F-doped Σ5 (310)[001] symmetric tilt grain boundary in bcc Mo, areal solute density 1.27 atoms/nm² by DFT-r2SCAN (remark: this method missed its lab check) -> strongest-binding-site segregation energy, relative to the most stable site in bulk Mo (negative if bound) -2.37 eV